According to hybrid DFT (HSE06), a Nb2Pd(100) slab (Fmmm, no. 69) (3.6 Å film) has a density of states within about 0.2 eV of the Fermi level of 0.790 states/eV per atom. At the DFT-PBEsol level, an In4NP3(11-20) slab (P3m1, no. 156) (4.0 Å film) shows an electron affinity of 3.65 eV. According to mBJ, S on the O site in Cu2GeO4 (C2/c, no. 15) (1 in 16) has a net spin moment of the cell of 0.000 μB and a largest spin moment on one atom of 0.775 μB. At the DFT (r2SCAN) level, NiTi4Zn (P4/mmm, no. 123) shows a volume of 15.3 Å³ per atom. According to vdW-DF3-opt2, a zircon O4ScV(110) slab (12.0 Å film) has an ionization potential of 7.98 eV. According to hybrid DFT (HSE06), the (11-20) surface of BaPtTeO6 (P312) (10.5 Å film) (remark: doubtful: the cells may differ in a second way, such as a distortion that only some of them made, so their differences needn't come from the stated change) has an ionization potential of 6.56 eV. At the DFT-PBEsol level, La on the Ba site in cubic perovskite BaMoO3 (Pm-3m, no. 221) (1 in 8) shows a density of states within about 0.4 eV of the Fermi level of 0.383 states/eV per atom. At the r2SCAN+D3(BJ) level, a neutral vacant N site (next to 3 Ge and 1 Si) in Ge4N8SiSn (F-43m, no. 216) (28-atom cell, from the pure elements) shows a defect formation energy of 3.84 eV. According to DFT-PBEsol, Hg substituting for Cd (site 2 of 3) in Mg3Cd3SSe5 (Cm) (1 in 9) has a theoretical widest gap near the Fermi level of 1.326 eV and a theoretical gap between filled and empty levels of 1.326 eV. At the TM level, Sn substituting for Zn (next to 8 Mg and 4 Zn) in Mg5Zn3 (C2/m) (1 in 12) shows a density of states within about 0.4 eV of the Fermi level of 0.346 states/eV per atom. At the MGGAC level, the (100) surface of CaZrP (P4/nmm) (6.2 Å film) shows a density of states within about 0.2 eV of the Fermi level of 0.790 states/eV per atom. At the MACE-MPA-0 (machine-learned potential) level, mu-phase Ni7Ta6 shows a lowest optical phonon at the zone centre (negative if imaginary) of 50.88 cm⁻¹.